Compound  Space group  Functional  Absorption of a small sphere in water (400 to 700 nm) [μm²/μm³]  Absorption of a small sphere in water (700 to 1350 nm) [μm²/μm³]
Ni₆MnAs  P4/mmm, #123  r²SCAN  14  3.6
Nb₃Sc₂MgN₆  C2/m, #12  r²SCAN  26  4.7
Pt₆RhMg₅  Immm, #71  r²SCAN  17  3.8
InZnRhNi  F-43m, #216  r²SCAN  24  7.1
YZn4Si2  Cmmm  r²SCAN  12  3.7
Cu3TeS  P21/m  r2SCAN+rVV10  9.3  16
InPd₃Sr₂Ge₄  P-4m2, #115  r²SCAN  25  6.5
Au₃PtSr₂Ge₄  P-4m2, #115  r²SCAN  26  5.7
ScPd4Sb  C2/m  r²SCAN  15  6.9
Zn₂Au₂MgSc  P-3m1, #164  r²SCAN  22  5.3
Cu₄Ni₄Sr₃  I-43m, #217  r²SCAN  22  4.6
AlGaAu₂La  I-4m2, #119  r²SCAN  19  6.0
AmYN₂  R-3m, #166  r²SCAN  16  12
Mn₃W₄  P6/mmm, #191  r²SCAN  10  3.2
AlInCu₂Rh₂Hf₂  P-4m2, #115  r²SCAN  14  6.1
Ga₂VNb₂  P4/mbm, #127  r²SCAN  12  4.9
InRh₂Ca  Fm-3m, #225  r²SCAN  19  6.3
Pd3Sn2Se2  R-3m  r²SCAN  15  5.5
Bi₂La₇SbN₂  I4/mmm, #139  r2SCAN+rVV10  14  13
Ag₂NaCl₄  Imma, #74  r2SCAN+rVV10  6.5  23
Ga₂Ir₂CoMnTi₂  P-4m2, #115  r²SCAN  7.9  4.6
Ga₄Pt₃IrCa₂  P-4m2, #115  r²SCAN  22  5.1
Al₃Zn₂Ag₆  R-3m, #166  r²SCAN  11  2.1
TiPd6Cu  P4/mmm  r²SCAN  9.7  3.6
ordered Mg₂In₂.₅Al₀.₅  P4/mmm, #123  r²SCAN  4.4  1.9
Al₂MoV₅  P-4m2, #115  r²SCAN  11  3.6
Ni₄HfSc  F-43m, #216  r²SCAN  15  2.7
Ag₂CaSb₂  Cmcm, #63  r²SCAN  25  5.5
InZn₃Ag₄Sr₂  P-4m2, #115  r²SCAN  25  2.9
In₂ZnAu₇Sb₂  I4/mmm, #139  r²SCAN  16  2.0
Ca3CuIn3Si2  P-62m  r²SCAN  14  3.8
In₃Ru₂La₃  C2/m, #12  r²SCAN  16  5.7